GAM run on (110) AgYLaCa surface (P4mm, no. 99), slab thickness = 12.8 Å finished: density of states within about 0.2 eV of the Fermi level = 1.380 states/eV per atom
HSE06 run on (11-20) VNb2HfN4 surface (P3m1, no. 156), slab thickness = 5.9 Å finished: density of states within about 0.2 eV of the Fermi level = 0.218 states/eV per atom, spin polarisation near the Fermi level = -16.46 %, largest spin moment on one atom = 1.148 μB